Computed values

Calculations on neutral boron at an interstitial site (B_i) in Al11Co in P-3m1, #164 (48-atom cell, Co-rich growth conditions) with MS0 (remark: doubtful: it includes the strain energy of another functional's geometry) yield a defect formation energy of 0.80 eV.
With PBEsol+DMFT, we obtain for GaZnMn2 in P4/mmm, #123 a maximum long-time d-shell magnetic moment in the paramagnetic phase of 2.985 μ_B and a max. instantaneous d moment of 3.263 μ_B.